Simulation summary

compound  symmetry  theory  mean free-carrier plasma frequency ωpl [eV]
HfKSb  No. 129  r2SCAN, from the Fermi surface  1.60
Hf3MgS6  No. 12  r2SCAN+rVV10, from the Fermi surface  3.86